Computed values

PdCoSn6 (space group #148) by HSE06 → DOS within ~0.2 eV of EF 0.448 states/eV per atom
WTi3S7Te (space group Pm) by rev-vdW-DF2 → formation energy per atom -1.11 eV/atom
alpha-Pt2Si, [110] axis strained uniaxially by +2% by rSCAN → DOS within ~0.2 eV of EF 0.307 states/eV per atom, mean Fermi speed 8.879 10⁵ m/s
ordered VSnS1.5Se2.5 (space group #156), opposite spins on successive (10-10) layers by r2SCAN+D3(BJ) → DOS within ~0.4 eV of EF 0.421 states/eV per atom, maximum site-projected spin moment 1.323 Bohr magnetons